Simulation summary

tetragonal (P42/nmc) phase of ZrO2 doped with Sm on 18.8% of cation sites, with 4.69% of the O sites vacant for charge compensation, relaxed lattice parameters and positions (zero stress), one Zr26Sm6O61 SQS, no configurational averaging / PBEsol (remark: the same calculation in r2SCAN+rVV10 missed its lab check; the polar phase is strongly distorted; the tetragonal cell is distorted, and is tetragonal only on average; nearer to cubic than to tetragonal) / energy referenced to the polar Pca21 structure: -56.1 meV per formula unit
gas-phase reaction WCl5 + Si(NH2)(OSiH3)3 → W(NH2)Cl4 + SiCl(OSiH3)3, second reactant: a molecular model of an amino group on oxide; surface modeled: silicon oxynitride / PW6B95-D3(BJ)//ωB97X-D3(BJ) (remark: not checked against measurements; strong spin-orbit coupling is left out) / activation enthalpy at 298 K relative to the separated reactants on the doublet surface: -8.3 kJ mol⁻¹
bixbyite Y2O3, substitutional Si on the Y site, charge -1, on the Y site with 6 O at 2.25 to 2.33 Å, atom: Si with 3 O at 1.70 to 1.71 Å and 3 Y at 2.90 to 3.01 Å, part of the defect / PBEsol ΔSCF on r2SCAN geometries (remark: such values missed their lab check; the frozen core may make Si's shifts 10 to 20% too large) / Si 2p core-level shift with respect to Si_Y in the +1 charge state: -1.66 eV
C in Fd-3m, substitutional Pd impurity, q = -1, S = 3/2, without phonon–carrier scattering, n_def = 1×10²⁰ cm⁻³ / r2SCAN + T-matrix and Boltzmann transport (remark: this method missed its lab check on dopants that give free carriers; leaves out scattering by the defect's spin or reorientation) / average rate of phonon scattering by defects at 4 THz: 12 ns⁻¹ / average rate of phonon scattering by defects at 6 THz: 960 ns⁻¹ / average rate of phonon scattering by defects at 8 THz: 56 ns⁻¹ / average rate of phonon scattering by defects at 12 THz: 48 ns⁻¹ / average rate of phonon scattering by defects at 16 THz: 110 ns⁻¹ / average rate of phonon scattering by defects at 24 THz: 120 ns⁻¹
F_i in a-Ga2O3, fluoride site at q = -1, F–Ga bond lengths 1.97, 2.26 and 2.32 Å, EF at the CBM, referenced to ½F2 / HSE06 (remark: a learned potential made the glass; not checked against measurements; one site in one model) / defect formation energy E^f[X^q] for q = -1: -3.32 eV
wurtzite-structure Al0.67Sc0.33N with 12.5% anion-site occupancy by oxygen and 4.17% charge-compensating metal-site vacancies, 0 GPa, Al30Sc16N42O6 quasirandom supercell, single configuration, one polar domain / r2SCAN+rVV10 (remark: this method missed its lab check) / d33: 23.1 pm/V / d31: -8.0 pm/V / d15: -2.3 pm/V / d33,f (clamped film, along c): 13.15 pm/V
180° polarization domain wall on (21-30) in wurtzite-structure ZnSe, IDB* structure, kink-kink separation 2.5 cells, kink-mediated wall motion using the existing kinks, ε_biax = -3% (⊥ polar axis) / r2SCAN (remark: not checked against measurements) / domain wall energy: 196.5 mJ/m² / Ea for one-step motion of the whole domain wall, per unit area: 97.3 mJ/m² / ΔP across the domain wall: 124.2 μC cm⁻²
P substituting for Si at the (110) twin boundary in MnP-type NiSi, 1.47 solute atoms per nm² / PBEsol + Landauer transport (remark: the same calculation in r2SCAN missed its lab check on pure metals' clean boundaries; may not be converged) / additional specific resistance due to the solute: -0.010 fΩ m² / specific resistance (resistance × area): 1.14 fΩ m² / ⟨R⟩, average electron reflection probability: 41.3 % / area-normalised Landauer conductance, G/A: 0.3624 ×10¹⁵ S/m²
gaseous ZrCpMe2, name: (cyclopentadienyl)dimethylzirconium / ωB97M-V//ωB97X-D3(BJ) (remark: a ground state's spin is unsure) / Zr 4d AO contribution to the excess-electron MO (optimized anion): 63 % / Zr 5s AO contribution to the excess-electron MO (optimized anion): 19 % / C 2p AO contribution to the excess-electron MO (optimized anion): 13 % / root-mean-square orbital radius r_rms of the excess electron (relaxed anion): 2.1 Å
(0001) surface of β-Si3N4 with NH2 and NH coverages of 6.0 and 6.0 nm⁻², Cl atom (in CH3AlCl; bonded to Al; accepting 3 H bonds from N) of the adsorbed product of the step N-H* + AlMe2Cl → N-AlMeCl* + CH4, areal coverage of 0.67 per square nanometer / HSE06 ΔSCF on r2SCAN+rVV10 geometries (remark: not checked against measurements; the product may have lower forms) / core-level Cl 2p3/2 binding-energy shift (relative to Cl bonded to Al in gaseous AlMe2Cl): -2.73 eV
V–Lu pair (neutral atoms, isolated), head-on approach along the lowest potential curve found, at the stated c.m. energy / scalar-relativistic ωB97M-V (remark: not checked against measurements) / turning-point distance for a collision energy of 1 eV: 1.947 Å / turning-point distance for a collision energy of 3 eV: 1.751 Å / turning-point distance for a collision energy of 10 eV: 1.518 Å / turning-point distance for a collision energy of 30 eV: 1.298 Å / turning-point distance for a collision energy of 100 eV: 1.045 Å / turning-point distance for a collision energy of 300 eV: 0.831 Å
amorphous In-Ga-Zn oxide (In:Ga:Zn = 2:1:2), O atom (bonded to 1 In and 3 Zn; 3.69 Å from the defect) at interstitial H (charge -1; as a hydroxyl; nearest metals Zn at 2.3 Å, Zn at 2.4 Å, In at 2.5 Å, In at 2.7 Å and In at 3.3 Å) / HSE06 on r2SCAN geometries (remark: such values missed their lab check; a learned potential made the glass; metals trap two of the electrons, and in HSE06 such forms are almost never as stable as charge +1; includes a lasting rearrangement of the glass) / ¹⁷O QCC (C_Q): -2.07 MHz
Ca5Pt2 in C2/c, r2SCAN-relaxed structure, b < c < a / r2SCAN + Boltzmann transport with a constant relaxation time (remark: this method missed its lab check on Hall coefficients for a constant mean free path) / direction-averaged initial slope dρ_H/dB of the ordinary Hall resistivity at 295 K (negative if electron-like): -2.83 ×10⁻¹⁰ m³/C
Si-O bond breaking by H3PO4(aq) in SiO2 modeled as a Si(OSiH3)2Cl-OSiH3 cluster, associative attack at 1 molar etchant, with 3 more water molecules included explicitly / LC-ωPBE-D3(BJ)/SMD//B3LYP-D4 (remark: this method missed its lab check) / Gibbs energy change ΔG for forming the prereaction complex from the separated reactants at 25 °C: 33.0 kJ mol⁻¹ / Gibbs free energy of the first transition state (Si-O bond formation) relative to the separated reactants at 25 °C: 54.6 kJ mol⁻¹ / free energy ΔG of the reaction intermediate referenced to infinitely separated reactants (adduct, 25 °C): 45.7 kJ mol⁻¹ / G(TS2) − G(separated reactants) for Si–O bond breaking with H transfer at 25 °C: 72.9 kJ mol⁻¹ / Gibbs free energy of the product complex relative to the separated reactants at 25 °C: 44.1 kJ mol⁻¹
Cl replacing Al at the Σ9 (221) symmetric tilt boundary about [1-10] in CsCl-type NiAl, solute swapped for an Al atom 2.3 Å from the plane of the boundary, one per 0.74 nm² of boundary area / r2SCAN (remark: not checked against measurements) / E_seg relative to a substitutional site in bulk NiAl (negative if bound): -1.33 eV
a-SiO2 with OH coverage of 4.1 nm⁻², Cl atom (in a molecule with no bond to the surface; bonded to Hf) of intact adsorbed HfCp2Cl2, areal coverage of 0.69 per square nanometer / HSE06 ΔSCF on r2SCAN+rVV10 geometries (remark: its lab check passed, but had no case like this; one small patch, and a learned potential made the glass; the surface is metastable, as it has a lower form) / Cl 2p3/2 core-electron binding energy (CEBE) from the adsorbate-free substrate's vacuum level on a scale anchored to one measured line: 204.02 eV